Simulation summary

Crystal  Case  Method  Remark  Result
β-Si₃N₄(0001) carrying 6.0 nm⁻² NH₂ and 6.0 nm⁻² NH, NH₂-to-Cl exchanged at 4.0 nm⁻²  one impact of a neutral 25 eV Ar atom, θ = 0°, aim point 0.1 Å from the topmost Si atom, impact parameters 0.53 Å to H at 0.8 Å above the top and 0.93 Å to N at the top, T = 0 K, depth positive below the host's topmost atom and negative above  r2SCAN molecular dynamics  one trajectory, not a mean  instantaneous separation r between the projectile and its nearest neighbour at 1.2 fs 2.97 Å; instantaneous separation r between the projectile and its nearest neighbour at 7.1 fs 2.33 Å; instantaneous separation r between the projectile and its nearest neighbour at 13 fs 1.75 Å; instantaneous separation r between the projectile and its nearest neighbour at 18.9 fs 1.49 Å; instantaneous separation r between the projectile and its nearest neighbour at 24.8 fs 1.92 Å; instantaneous separation r between the projectile and its nearest neighbour at 26.3 fs 1.89 Å
(100) surface of silicon, initially bare with p(2×2) buckled dimers, after addition of 10.2 chlorine atoms per square nanometer  one impact of a neutral 15 eV Ar atom, perpendicular incidence, path 1.55 Å from one Cl lying 0.7 Å below the top and 1.81 Å from a second Cl lying 1.9 Å below the top, slab temperature 0 K, depths referenced to the highest host atom, positive downward  r2SCAN molecular dynamics  one trajectory, not a mean  instantaneous separation r between the projectile and its nearest neighbour at 43.7 fs 2.20 Å; instantaneous separation r between the projectile and its nearest neighbour at 55.7 fs 2.17 Å; instantaneous separation r between the projectile and its nearest neighbour at 138.7 fs 2.70 Å; instantaneous separation r between the projectile and its nearest neighbour at 297.7 fs 3.06 Å; instantaneous separation r between the projectile and its nearest neighbour at 423.7 fs 2.90 Å; instantaneous separation r between the projectile and its nearest neighbour at 555.7 fs 3.76 Å
clean Cu(111) surface  one impact of a neutral 50 eV Ar atom, incident axis tilted 55° from the surface normal, two top-layer Cu atoms 1.03 and 1.82 Å off axis, slab T = 0 K, depth from the top host atom (+ below, − above)  r2SCAN molecular dynamics  one trajectory, not a mean  instantaneous separation r between the projectile and its nearest neighbour at 26.1 fs 1.85 Å; instantaneous separation r between the projectile and its nearest neighbour at 30.6 fs 1.46 Å; instantaneous separation r between the projectile and its nearest neighbour at 31.6 fs 1.44 Å; instantaneous separation r between the projectile and its nearest neighbour at 45.8 fs 1.72 Å; instantaneous separation r between the projectile and its nearest neighbour at 66 fs 2.55 Å; instantaneous separation r between the projectile and its nearest neighbour at 80.8 fs 3.24 Å
Si0.5Ge0.5(100)-(2×1), with one Cl on each dimer atom  one impact of a neutral 50 eV Ar atom, incident along the normal, aimed at a point 0.1 Å from the highest atom, which is Cl, on a line that passes 0.10 Å from Cl 2.0 Å above the top and 0.75 Å from Ge at the top, slab at 0 K, depths below the host's highest atom, negative above it  r2SCAN molecular dynamics  one trajectory, not a mean  instantaneous separation r between the projectile and its nearest neighbour at 0.8 fs 3.67 Å; instantaneous separation r between the projectile and its nearest neighbour at 5 fs 3.02 Å; instantaneous separation r between the projectile and its nearest neighbour at 9.2 fs 2.38 Å; instantaneous separation r between the projectile and its nearest neighbour at 13.5 fs 1.76 Å; instantaneous separation r between the projectile and its nearest neighbour at 18.8 fs 1.33 Å; instantaneous separation r between the projectile and its nearest neighbour at 20 fs 1.36 Å
amorphous SiO2 with 1.4 free OH per nm²  one impact of a neutral 25 eV Ne atom, incident along the normal, on a line that passes 0.34 Å from O 0.6 Å below the top and 1.46 Å from Si 1.2 Å below the top, slab at 0 K, depths below the host's highest atom, negative above it  r2SCAN molecular dynamics  one trajectory, not a mean; a learned potential made the glass  instantaneous separation r between the projectile and its nearest neighbour at 41.5 fs 2.53 Å; instantaneous separation r between the projectile and its nearest neighbour at 53.5 fs 2.65 Å; instantaneous separation r between the projectile and its nearest neighbour at 101.5 fs 3.18 Å; instantaneous separation r between the projectile and its nearest neighbour at 152.5 fs 2.25 Å; instantaneous separation r between the projectile and its nearest neighbour at 246.5 fs 2.63 Å; instantaneous separation r between the projectile and its nearest neighbour at 324.9 fs 3.18 Å
bare W(100)  one impact of a neutral 25 eV He atom, incident along the normal, on a line that passes 1.63 Å from W at the top and 1.06 Å from W 1.5 Å below the top, slab at 0 K, depths below the host's highest atom, negative above it  r2SCAN molecular dynamics  one trajectory, not a mean  instantaneous separation r between the projectile and its nearest neighbour at 12.2 fs 1.29 Å; instantaneous separation r between the projectile and its nearest neighbour at 14.7 fs 1.34 Å; instantaneous separation r between the projectile and its nearest neighbour at 26.1 fs 1.04 Å; instantaneous separation r between the projectile and its nearest neighbour at 56.6 fs 1.39 Å; instantaneous separation r between the projectile and its nearest neighbour at 114 fs 1.53 Å; instantaneous separation r between the projectile and its nearest neighbour at 215 fs 1.68 Å
fluorinated monoclinic HfO₂(-111) with 18.3 F per nm², after 4.6 exchanges per nm² of O for 2 F  one impact of a neutral 50 eV Ar atom, incidence along the normal, b = 1.35 Å to F at height 1.2 Å above the top and b = 1.67 Å to F at height 1.0 Å above the top, aimed 0.1 Å from the highest Hf atom, slab at 0 K, depths referenced to the host's highest atom, positive below, negative above  r2SCAN molecular dynamics  one trajectory, not a mean  instantaneous separation r between the projectile and its nearest neighbour at 0.8 fs 3.44 Å; instantaneous separation r between the projectile and its nearest neighbour at 5 fs 2.86 Å; instantaneous separation r between the projectile and its nearest neighbour at 9.2 fs 2.31 Å; instantaneous separation r between the projectile and its nearest neighbour at 13.5 fs 1.86 Å; instantaneous separation r between the projectile and its nearest neighbour at 18.1 fs 1.69 Å; instantaneous separation r between the projectile and its nearest neighbour at 23.7 fs 1.44 Å
clean Pt(111) surface  one impact of a neutral 4 eV Xe atom, incident axis tilted 45° from the surface normal, two top-layer Pt atoms 0.89 and 1.11 Å off axis, slab T = 0 K, depth from the top host atom (+ below, − above)  r2SCAN molecular dynamics  one trajectory, not a mean  instantaneous separation r between the projectile and its nearest neighbour at 148.4 fs 2.25 Å; instantaneous separation r between the projectile and its nearest neighbour at 178.4 fs 2.55 Å; instantaneous separation r between the projectile and its nearest neighbour at 214.4 fs 3.14 Å; instantaneous separation r between the projectile and its nearest neighbour at 250.4 fs 3.61 Å; instantaneous separation r between the projectile and its nearest neighbour at 322.4 fs 4.25 Å; instantaneous separation r between the projectile and its nearest neighbour at 358.4 fs 4.63 Å
pristine MgO(100)  one impact of a neutral 25 eV H atom, incident along the normal, aimed at a point 0.1 Å from the highest Mg atom, on a line that passes 0.10 Å from Mg at the top and 0.09 Å from O 2.1 Å below the top, slab at 0 K, depths below the host's highest atom, negative above it  r2SCAN molecular dynamics  the pseudopotentials make the closest collision's repulsion too high; one trajectory, not a mean  instantaneous separation r between the projectile and its nearest neighbour at 0.1 fs 3.35 Å; instantaneous separation r between the projectile and its nearest neighbour at 1 fs 2.72 Å; instantaneous separation r between the projectile and its nearest neighbour at 1.9 fs 2.09 Å; instantaneous separation r between the projectile and its nearest neighbour at 2.9 fs 1.47 Å; instantaneous separation r between the projectile and its nearest neighbour at 3.9 fs 0.85 Å; instantaneous separation r between the projectile and its nearest neighbour at 4.4 fs 0.68 Å
clean Mo(110) surface  one impact of a neutral 25 eV H atom, target at 0 K, bombarded at normal incidence, line of incidence 0.87 Å from Mo in the surface plane and 0.84 Å from Mo 2.1 Å beneath it, depth zero at the highest host atom, negative on the vacuum side  r2SCAN molecular dynamics  one trajectory, not a mean; leaves out the loss to the electrons, which may be larger  instantaneous separation r between the projectile and its nearest neighbour at 5.6 fs 1.60 Å; instantaneous separation r between the projectile and its nearest neighbour at 6.5 fs 1.45 Å; instantaneous separation r between the projectile and its nearest neighbour at 17.6 fs 0.81 Å; instantaneous separation r between the projectile and its nearest neighbour at 30.5 fs 1.04 Å; instantaneous separation r between the projectile and its nearest neighbour at 43.9 fs 1.17 Å; instantaneous separation r between the projectile and its nearest neighbour at 56 fs 1.82 Å